DFT results

We ran GGA-PBE on a sheet of Ga2 S1 Te1 (remark: doubtful) and found that its EA is 4.6 eV.

When a neutral missing aluminum atom (site 4 of 4) in Al4 N3 P1 [No. 6] (biaxially strained by +1.5% in the (001) plane (ordered-cell indices), supercell of 32 atoms) is calculated with GGA-PBE, the mean outward NN displacement Δr around the defect is 0.438 Å and the maximum host-atom displacement Δr_max is 0.502 Å.

We ran r2SCAN+D3(BJ) on a neutral missing gallium atom (site 2 of 8) in Ga8 Se7 Te1 [No. 156] (pure-element reservoirs, 48-atom supercell) (remark: doubtful: it includes the strain energy of another functional's geometry) and found that its formation enthalpy is 2.9 eV.

We ran B3LYP on K1 Li6 Na1 O8 Pb2 [No. 1] and found that its computed energy separation between the highest filled and lowest empty states is 3.187 eV.

We ran GGA-PBEsol on an antimony dopant on a niobium site in Hf2 N5 Nb1 Ti2 [No. 160] (1 of 4 replaced) and found that its D(E) averaged from about 0.4 eV below to about 0.4 eV above EF is 0.377 states/eV per atom.

When Ga2 O3 [No. 148] is calculated with GGA-PBE, the lattice parameter a is 5.093 Å, the c is 14.09 Å, the density ρ is 5.899 g/cc, the mean nearest-neighbor separation is 1.938 Å and the shortest interatomic distance is 1.917 Å. Measurements on Ga2 O3 (α, R-3c) find a density of 6.44 g/cm³ (X-ray density).

We ran LDA on a (010) film of Ga1 Si1 Ti2 (~10 Å thick, indexed on the ordered crystal's axes) (remark: doubtful: a missing or small moment may come from starting with too little spin, or none) and found that its D(E) averaged from about 0.2 eV below to about 0.2 eV above EF is 1.076 states/eV per atom.

When Na3N [P6/mmm] is calculated with GGA-PBEsol, the ΔEf is 0.3 eV per atom.